Simulation summary

When the (110) HfSiO<sub>4</sub> surface (I4<sub>1</sub>/amd) (9.3 Å slab) is calculated with DFT-PBEsol, the ionization potential is 7.91 eV.
When a sheet of Sc2BiSbTe6 (Pm) (1 layer) is calculated with r2SCAN+D3(BJ) (remark: doubtful), the ionization potential is 6.04 eV.
When a two-dimensional crystal of MoTe<sub>2</sub> (P-6m2) (4-layer slab) is calculated with LAK, the ionization potential is 4.85 eV. When MoTe2 (P63/mmc) is measured, the ionisation energy is 4.9 eV ((0001) face, photoemission).
We ran DFT-HSE06 on the (11-20) surface of hexagonal Gd2O3 (P-3m1) (7.4 Å film) and found that its ionization potential is 4.94 eV.
When the (100) Cs<sub>4</sub>Cl<sub>3</sub>Br surface (I4/mmm) (3.5 Å slab) is calculated with HLE17, the ionization potential is 6.65 eV.
We ran HSEsol on the point defect V<sub>Na</sub>[0] in a sheet of Na<sub>2</sub>PdCl<sub>6</sub> (supercell size: 36 atoms) (remark: doubtful) and found that its ionization potential is 8.47 eV.
We ran DFT-HSE06 on the point defect V<sub>Hf</sub>[0] (next to 3 S and 3 Se) in a sheet of Hf<sub>2</sub>S<sub>3</sub>Se (supercell size: 36 atoms) (remark: doubtful) and found that its ionization potential is 6.76 eV.
We ran r2SCAN+D3(BJ)-ATM on the (110) Fr<sub>2</sub>RbLuF<sub>6</sub> surface (Fm-3m) (10.2 Å slab) and found that its ionization potential is 6.51 eV.
When the (100) surface of Tl2ZnSiTe4 (I-42m) (4.2 Å film) is calculated with DFT (LDA), the ionization potential is 5.36 eV.
We ran PBEsol+SOC on the (101) surface of Gd2O2Te (I4/mmm) (3.7 Å film) and found that its ionization potential is 3.43 eV.
When a sheet of ZrSe2I2 is calculated with HSEsol, the ionization potential is 6.45 eV.
When the (100) In<sub>4</sub>AlN<sub>5</sub> surface (I-4m2) (5.1 Å slab) is calculated with PBEsol+D3(BJ) (remark: doubtful: the cells may differ in a second way, such as a distortion that only some of them made, so their differences needn't come from the stated change), the ionization potential is 5.02 eV.